{"compound": "beta-trisilicon tetranitride", "system": "Os_Si, net spin 2 μB at charge -4 and 1 μB at charge -5, in a metastable form at charge -4", "method": "HISS", "remark": "one charge is never the lowest (negative U); an unsure charge correction", "mass-weighted displacement ΔQ between charge states -4 and -5 [amu^½ Å]": 1.60, "maximum ionic displacement between the -4 and -5 charge states [Å]": 0.10}
{"compound": "reaction of [SiO2(OH)2]²⁻ with C3H6O3 in water to give [SiO(C3H4O3)(OH)2]²⁻ and H2O", "system": "ligand, in any protonation state: L-lactate", "method": "ωB97M-V/SMD//B3LYP-D4 with 12 explicit outer waters", "remark": "not checked against measurements, and ωB97M-V/SMD's mean absolute error on binding constants is 1.8 log units", "log K value for the reaction at 25 °C": 7.0, "standard reaction Gibbs energy at 25 °C [kJ/mol]": -40.2}
{"compound": "layer-ordered wurtzite ZnO with Mg on 50% of cation sites, filling one basal plane after the next adjacent one", "system": "stress-free, Zn24Mg24O48 cell", "method": "HSE06 hybrid DFT", "remark": "not checked against measurements", "static k value perpendicular to the c-axis at fixed strain": 6.71, "static dielectric constant parallel to c at constant strain, ε_∥^S": 7.52}
{"compound": "reaction [Ge(OH)3(H2O)2]⁺ ⇌ [Ge(OH)4] + H2O + H⁺ in aqueous solution", "method": "DLPNO-CCSD(T)/CBS//B3LYP-D4 plus ωB97M-V/SMD solvation with no outer waters and a literature proton hydration energy", "remark": "the same calculation in ωB97M-V/SMD missed its lab check; the method's mean absolute error on like measurements is 4.4 log units", "−log₁₀ K_a (T = 25 °C)": -10.9}
{"compound": "Ca-doped Sr2TiO4 (Ruddlesden-Popper phase, 2 Sr replaced per 4 formula units)", "system": "lowest arrangement found, stress-free, space group Cm", "method": "r2SCAN+rVV10", "remark": "not checked against measurements; its symmetry isn't settled", "largest O displacement magnitude u_max from ideal positions [Å]": 0.29}
{"compound": "amorphous In-Ga-Zn oxide (In:Ga:Zn = 1:1:4)", "system": "H atom (of a hydroxyl; nearest O at 0.980 and 2.08 Å; its O has Zn at 1.96 Å (which has 4 O), Zn at 2.01 Å (4 O), In at 2.36 Å (5 O)) at interstitial H (charge +1; as a hydroxyl; nearest metals Zn at 2.3 Å, Zn at 2.4 Å, Zn at 2.5 Å, Zn at 2.6 Å and In at 2.7 Å)", "method": "HSE06 on r2SCAN geometries", "remark": "such values missed their lab check, which had only other elements; a learned potential made the glass", "C_Q(²H) [MHz]": 0.252, "η_Q": 0.02}
{"compound": "Al/Ni-terminated NiAl(110) surface with adsorbed CpAl(CH3CH(CH2)CH3)2", "method": "rev-vdW-DF2", "remark": "this method missed its lab check on binding energies; some starts fell apart, so it may be short-lived", "Gibbs free energy change on adsorption (harmonic) at 200 °C and 10 Pa [eV]": 0.31, "Gibbs free energy change on adsorption (harmonic) at 300 °C and 10 Pa [eV]": 0.62, "Gibbs free energy change on adsorption (harmonic) at 400 °C and 10 Pa [eV]": 0.92}
{"compound": "OH-terminated α-cristobalite SiO2(101) bearing 4.9 single Si–OH groups per square nanometer", "system": "Cl atom (in Cl2HMoOS; bonded to Mo; one of 2 alike) of the adsorbed product of the step O-MoOCl3* + H2S → O-MoOCl2(SH)* + HCl (earlier: MoOCl4 binds at O-H and loses Cl as HCl), coverage 0.61 per nm²", "method": "r2SCAN ΔSCF on r2SCAN+rVV10 geometries", "remark": "not checked against measurements; the product may have lower forms", "Cl 2p3/2 binding energy minus that of Cl bonded to Mo in gaseous MoOCl4 [eV]": -0.70, "Cl 2p3/2 binding-energy shift excluding final-state relaxation, relative to Cl bound to Mo in gaseous MoOCl4 [eV]": -0.08, "final-state relaxation contribution to the Cl 2p3/2 chemical shift from chlorine bonded to molybdenum in the free MoOCl4 molecule [eV]": -0.62}
{"compound": "ionizing electron–SiH2(NH2) collision producing SiH2 + NH2⁺ + 2e in the gas phase", "method": "r2SCAN-D4//ωB97X-D3(BJ)", "remark": "not checked against measurements", "thermochemical threshold at 0 K [eV]": 14.72}
{"compound": "SiO2 film on the Si(001) substrate in model 2", "system": "O atom (bonded to 2 Si at 1.63 to 1.65 Å with an angle of 143°; 4.8 Å from the defect's centre; 0.6 Å into the amorphous SiO2 from the interface) at a regular Si-Si bond with added S (charge 0; 1.6 Å into the Si from the interface) in a stack", "method": "PBEsol ΔSCF on HSE06 geometries", "remark": "atoms' shifts narrowly missed their lab check; one small model of the interface; the passivant doesn't stay bonded at the defect; the named bond stays whole, and another breaks", "O 1s core-level shift relative to the same atom in the defect-free structure [eV]": -0.09, "O 1s core-level shift in the initial-state approximation, with respect to the same atom in the absence of the defect [eV]": -0.13, "final-state relaxation contribution to the O 1s BE shift vs. the same atom with no defect [eV]": 0.04}
{"compound": "hole-induced peroxide defect in amorphous InGaZnO4 (self-trapped holes, net charge +2)", "system": "on atoms within a few Å of an O site at the top of the valence band, originally bonded to Ga at 1.87 Å, Zn at 1.94 Å, Zn at 2.07 Å", "method": "HSE06 hybrid DFT", "remark": "a learned potential made the glass; not checked against measurements, and a related check on crystals missed; one site in one model", "transition level (2+/0) below E_c [eV]": 1.52, "transition level (2+/0) above E_v [eV]": 0.96}
{"compound": "acetic acid adsorbed on aminated monoclinic HfO2(001), with 3.8 bridging NH2 and 3.8 bridging OH per nm²", "system": "coverage 0.95 per nm², reacted: split into C2H3O2 (on Hf) and H (on N), 1 O-H bond opened", "method": "rev-vdW-DF2//r2SCAN+rVV10", "remark": "not checked against measurements; the surface is metastable, as it has a lower form; other products may be lower", "ΔE_ads, reactive, from the gas phase (exothermic < 0) [eV]": -1.62}
{"compound": "the transition state of the gas-phase ligand exchange BCl3 + Al(CH3)3 → BCl2CH3 + Al(CH3)2Cl", "system": "singlet path", "method": "ωB97X-D3(BJ)", "imaginary-mode wavenumber (magnitude) [cm⁻¹]": 279, "overall charge on the first reactant's atoms by Hirshfeld (stockholder) partitioning [e]": 0.11}
{"compound": "3C-carborundum", "space_group": "F-43m, no. 216", "system": "H_i, 3C polytype, charge +1, Cs symmetry, local vibrational mode: the 2nd highest of 2, a bend or wag of H across its bond to C", "method": "r2SCAN meta-GGA", "harmonic wavenumber ν̃ [cm⁻¹]": 1043, "ω_harm (²⁸Si → ³⁰Si at one Si 1.78 Å from defect H) [cm⁻¹]": 1040}
{"compound": "gas-phase dissociation GaH2(NMe3) → GaH2 + NMe3", "method": "CCSD(T)//ωB97X-D3(BJ)", "remark": "not checked against measurements", "BDE at 0 K [eV]": 1.01}
{"compound": "w-Al0.67Sc0.33N:(Ca,O) with Ca substituting 2.08% of cations and O substituting 2.08% of anions", "system": "stress-free, one quasi-random Al31Sc16CaN47O cell", "method": "HSE06 hybrid DFT", "remark": "the same calculation in r2SCAN+rVV10 missed its lab check", "electromechanical coupling coefficient k_t² [%]": 24.3}
{"compound": "antipolar orthorhombic (Pbca) ZrO2 with Ga on 6.25% of the cation sites and compensating vacancies on 1.56% of the O sites", "system": "stress-free, one quasi-random Zr30Ga2O63 cell", "method": "HSE06 on r2SCAN+rVV10 geometries", "remark": "not checked against measurements", "calculated energy band gap (counting any defect levels) [eV]": 5.2}
{"compound": "gas-phase dissociation nBuOH⁺ (rearranged) → CH2CH2OH⁺ (rearranged) + C2H5", "system": "parent molecule: 1-butanol", "method": "ωB97M-V//ωB97X-D3(BJ)", "remark": "not checked against measurements", "ΔE_diss(0 K) [eV]": 0.61}
{"compound": "gas-phase reaction BF3(NH3) → BF3 + NH3", "method": "ωB97M(2)//PBE0-D3(BJ)", "remark": "this method missed its lab check", "bond dissociation enthalpy, ΔH_298 [kJ/mol]": 84.1}
{"compound": "tetragonal rutile tin(IV) oxide", "system": "Sc_Sn, charge -1, atom: Sn with 6 O at 2.04 to 2.08 Å, 3.2 Å from the defect", "method": "HSE06 ΔSCF on r2SCAN geometries", "remark": "such values missed their lab check, which had only other elements", "Sn 3d XPS chemical shift relative to the defect-free host [eV]": -0.49}
{"compound": "breaking of the silicon–germanium bond of Si(GeH3)(OH)2-GeH3, a cluster mimicking SiGe, by the F⁻ anion with the NH4⁺ cation in water", "system": "3 further explicit waters, etchant at 1 mol/L, its parts already together, associative path", "method": "B3LYP-D4/C-PCM", "remark": "this method missed its lab check; ωB97M-V's barriers for Ge and SiGe are far above those from measured etch rates", "Gibbs free energy rise ΔG (25 °C, between the two barrier-defining points of ωB97M-V) [kJ/mol]": 49.6}
{"compound": "F⁻ attack on a Si(OH)3-OSi(OH)3 cluster representing SiO2 with Si–O bond rupture in aqueous medium", "system": "3 further explicit waters, etchant at 1 mol/L, associative path", "method": "PBE0-D3(BJ)/SMD//B3LYP-D4", "remark": "this method missed its lab check", "effective activation Gibbs energy at 25 °C (maximum rise above the lowest preceding minimum, reactants included) [kJ/mol]": 62.9, "base-10 logarithm of the per-bond Eyring rate in s⁻¹ at 25 °C and an etchant concentration of 1 mol L⁻¹": 1.8}
{"compound": "cubic boron nitride", "system": "O_N–V_B center, in its lowest form at each charge", "method": "HSE06 hybrid DFT", "remark": "not checked against measurements", "lowest principal elastic dipole moment at charge 0 (positive sign: defect expands the lattice) [eV]": -1.2, "P_2 (q = 0), elastic dipole tensor eigenvalue with P_1 ≤ P_2 ≤ P_3 (positive for expansion) [eV]": -1.2, "elastic dipole tensor, max. principal value (q = 0, > 0 for expansion) [eV]": 7.5}
{"compound": "gas-phase dissociative electron attachment e⁻ + WCpH → WCp + H⁻", "method": "B2GP-PLYP-D3(BJ)//ωB97X-D3(BJ)", "remark": "not checked against measurements; a ground state's spin is unsure; a structure keeps a stray imaginary mode", "thermochemical threshold at 0 K [eV]": 3.01}
{"compound": "second saddle point on the path by which F⁻ cleaves the Ge–Si bond of the SiGe model compound Ge(SiH3)F2-SiH3 in water", "system": "3 further explicit waters, etchant at 1 mol/L, associative path; at this point: Ge-O forms", "method": "ωB97M-V/SMD//B3LYP-D4", "Ge(central)–Si(leaving) Wiberg index": 0.89, "IAO atomic charge at the Ge centre [e]": 1.06, "q_IAO(leaving Si) [e]": 0.37, "forming-bond Ge–O Wiberg index": 0.11}
{"compound": "single Mo adatom atop a coherently strained Pd monolayer on Mo(110)", "method": "r2SCAN+rVV10", "remark": "functionals disagree on its spin; the added element's arrangement is assumed", "shortest interatomic distance to Pd at the equilibrium adsorption site (lowest in energy) [Å]": 2.59, "height above the topmost atom of the clean surface at the most stable adsorption site [Å]": 1.87, "Bader charge at the preferred adsorption site [e]": 0.53, "magnitude of the Hirshfeld atomic spin population N↑ − N↓ of the adatom at the minimum-energy site [μ_B]": 3.72}
{"compound": "W(110) (clean surface)", "system": "pentakis(dimethylamido)tantalum adsorbed on a full inhibitor layer of acetic acid (bound by AcOH → C2H3O2* + ½ H2; 7.4 per nm²), 1.48 nm² cell, gas at 10 Pa", "method": "transition-state theory on optB88-vdW//r2SCAN+rVV10", "remark": "not checked against measurements; with estimated vibrations", "base-10 logarithm of the equilibrium fractional coverage of the intact adsorbate at 250 °C, without reactions": -8.6}
{"compound": "missing oxygen atom in amorphous In-Ga-Zn oxide with In, Ga and Zn in the atomic ratio 3:1:1", "system": "168-atom sample no. 8", "method": "HSE06 hybrid DFT", "remark": "a learned potential made the glass; not checked against measurements; the RPA puts such levels lower in energy", "trap depth below E_C of the (+2/0) level, with the energetically preferred site taken for each charge [eV]": -0.68}
{"compound": "first intermediate in the aqueous cleavage of the Si-N bond of Si(NH2)(OH)2-N(SiH3)2 (a cluster model of silicon nitride) by HF with H3O⁺", "system": "3 further explicit waters, etchant at 1 mol/L, its parts already together, associative path; at this point: adduct", "method": "ωB97M-V/SMD//B3LYP-D4", "Si(central)–N(leaving) Wiberg index": 0.73, "IAO atomic charge at the Si centre [e]": 1.84, "q_IAO(leaving N) [e]": -1.34, "Wiberg bond order of the new Si–F bond": 0.47}
{"compound": "CCHCHCHO adsorbed on the Ru (10-11) facet", "method": "RPBE//rev-vdW-DF2", "remark": "the same calculation in rev-vdW-DF2 missed its lab check", "formation energy referenced to gas-phase CH4, H2O and H2 [eV]": 4.79}
{"compound": "TiN(100) (clean surface)", "system": "H2 adsorbed on a full inhibitor layer of aniline (bound by aniline → C6H6N* + ½ H2; 4.5 per nm²), 1.78 nm² cell, gas at 10 Pa", "method": "transition-state theory on rev-vdW-DF2//r2SCAN+rVV10", "remark": "r2SCAN+rVV10 missed its lab check on layers' densities and losses", "base-10 logarithm of the equilibrium fractional coverage of the intact adsorbate at 250 °C, without reactions": -8.6}
{"compound": "Si(100)-(2×1), with one Br on each dimer atom", "system": "etch step (*Si)2SiBr2 → the surface without it + SiBr2(g) (SiBr2 leaving; once the site has reacted with 1 HBr), 1.18 nm² cell", "method": "transition-state theory on RPBE//r2SCAN+rVV10", "remark": "r2SCAN+rVV10 missed its lab check on barriers; includes the strain of a crowded layer; the products lie above the transition state", "base-10 logarithm of the rate constant over the barrier, in s⁻¹, at 25 °C": -6.0, "base-10 logarithm of the rate constant over the barrier, in s⁻¹, at 250 °C": 2.6, "base-10 logarithm of the rate constant over the barrier, in s⁻¹, at 600 °C": 7.2}